Computed values

crystal	space group	case	theory	remark	result
hexagonal molybdenum monophosphide	P-6m2	palladium atom occupying a phosphorus lattice site, rich limits set by the pure elements or spontaneous vacancies, ignoring other compounds	optB86b-vdW on r²SCAN geometries	not checked against measurements	Pd impurity formation energy in the Mo-rich limit, referenced to bulk Pd 1.71 eV; Pd impurity formation energy in the P-rich limit, referenced to bulk Pd 3.09 eV
CH3CH2CH3 on the Al-terminated (110) surface of D0₂₃ ZrAl3	-	-	detailed balance with unit sticking on optB88-vdW//rev-vdW-DF2	the same calculation in rev-vdW-DF2 missed its lab check on binding energies	common logarithm of the desorption rate coefficient k_des in s⁻¹ at 200 °C 11.6; common logarithm of the desorption rate coefficient k_des in s⁻¹ at 300 °C 12.1; common logarithm of the desorption rate coefficient k_des in s⁻¹ at 400 °C 12.4
cubic aluminium	Fm-3m	Cl adatom on the (111) surface, unreconstructed, with the B step (close-packed, with a triangular microfacet), on the vicinal (332) surface with terraces 13.1 Å wide, one Cl per 8.5 Å of step, with Cl at the step, bonded to 1 Al of the step's edge	DFT (PBEsol)	-	vertical distance above the unrelaxed step edge 1.83 Å; Δx from the unrelaxed step edge (+x towards the lower terrace) 1.07 Å; shortest Cl-Al interatomic distance 2.15 Å
gaseous Pt(OAc)	-	name: (acetato)platinum	binary-encounter-Bethe (BEB) theory on Hartree-Fock orbitals with an ωB97M-V threshold	not checked against measurements; its ionization threshold is unsure	Maxwellian electron-impact ionization rate coefficient at T_e = 2 eV 3.9e-16 m³/s; Maxwellian electron-impact ionization rate coefficient at T_e = 3 eV 2.9e-15 m³/s